Compound	Space group	Case	Theory	Remark	Result
beta′-Mg<sub>9</sub>Si<sub>5</sub>	-	tin incorporated on the silicon sublattice (site 1 of 3), 1 in 10	r2SCAN	-	lattice constant a 7.180 Å; lattice constant c 12.42 Å; mean distance from the doped site to its 9 nearest neighbours 2.910 Å; change in volume per atom 2.133 %
CsHgInCl<sub>6</sub>(11-20) surface	P312	6.8 Å film	r2SCAN	-	electron affinity 4.0 eV
Hf<sub>3</sub>CoNi<sub>2</sub>Al<sub>3</sub>	P-62m	-	HSE06	-	density of states within about 0.4 eV of the Fermi level 0.436 states/eV per atom; highest zone-centre vibration of the computed cell 338.6 cm⁻¹
AlB<sub>3</sub>P<sub>4</sub>	R3m	neutral boron vacancy (site 1 of 3), 32-atom cell, from the pure elements	PET-OMAD-S+D3(BJ) (machine-learned potential)	-	formation energy 3.0 eV
Bi<sub>3</sub>PS<sub>3</sub>(010) surface	P2<sub>1</sub>/m	6.1 Å film	LDA	doubtful: it includes the strain energy of another functional's geometry	surface energy 0.8 J/m²
Fe3Ge	Fm-3m	Au substituting for Fe (next to 8 Fe), 1 in 24	PBEsol+DMFT	-	largest lasting moment of a d shell in the paramagnet 2.359 μB; largest instantaneous moment of a d shell 2.615 μB
CdZnS<sub>2</sub>	Pmm2	neutral cadmium vacancy (site 1 of 2), 24-atom cell	HSE06	doubtful: the moment doesn't fit the electron count, so bands are partly filled on this k-mesh	calculated widest gap near the Fermi level 1.956 eV; calculated gap between filled and empty levels 0.000 eV; net spin moment of the cell 1 μB; largest spin moment on one atom 0.235 μB
Sn<sub>3</sub>PbSSeTe<sub>2</sub>	I4mm	-	LDA	doubtful: it includes the strain energy of another functional's geometry	formation energy -0.4 eV per atom